Simulation summary

According to r2SCAN, CuPd intermetallic in #221 (stretched along [111], otherwise unconstrained) (remark: not checked against measurements; approximate; only a few wavevectors were tested) has a true stress at the first instability (by a soft phonon) of 12.4 GPa and an engineering tensile strain at the first instability of 7.8 %.

At the r2SCAN level, the tungsten carbide WC in #187 (WC-type, equibiaxial tensile strain in the (11-20) plane, relaxed along the plane normal) (remark: not checked against measurements; approximate; only a few wavevectors were tested) shows a true stress at the first instability (an elastic one) of 62.8 GPa and an engineering biaxial strain at the first instability of 10.2 %.

According to r2SCAN, Ru in P63/mmc (in shear on (11-22) along [-1-123], other stresses relaxed) (remark: not checked against measurements; approximate; only a few wavevectors were tested) has a true stress at the first instability (by a soft phonon) of 16.2 GPa and an engineering shear strain at the first instability of 7.6 %.

At the r2SCAN level, PtAl2 in Fm-3m (fluorite-type structure, in tension along [221], other stresses relaxed) (remark: not checked against measurements; approximate; only a few wavevectors were tested) shows a true stress at the first instability (by a soft phonon) of 12.6 GPa and an engineering tensile strain at the first instability of 11.5 %.

At the r2SCAN level, the cerium oxide CeO2 in #225 (fluorite structure, (001)[100] shear, other stress components relaxed) (remark: not checked against measurements; approximate; only a few wavevectors were tested) shows a true stress at the first instability (by a soft phonon) of 12.9 GPa and an engineering shear strain at the first instability of 24.5 %.

At the r2SCAN level, TaAl3 in I4/mmm (D022 structure, in biaxial tension in (100), equal strains in the plane, free along its normal) (remark: not checked against measurements; approximate; only a few wavevectors were tested) shows a true stress at the first instability (by a soft phonon) of 15.9 GPa and an engineering biaxial strain at the first instability of 8.3 %.

At the r2SCAN level, the titanium nitride TiN in #225 ((111)[1-10] shear loading, all other σ_ij = 0) (remark: not checked against measurements; approximate; only a few wavevectors were tested) shows a true stress at the first instability (by a soft phonon) of 31.0 GPa and an engineering shear strain at the first instability of 17.7 %.

At the r2SCAN level, the zinc sulfide ZnS in #216 (stretched along [100], otherwise unconstrained) (remark: not checked against measurements; approximate; only a few wavevectors were tested) shows a true stress at the first instability (by a soft phonon) of 24.6 GPa and an engineering tensile strain at the first instability of 30.8 %.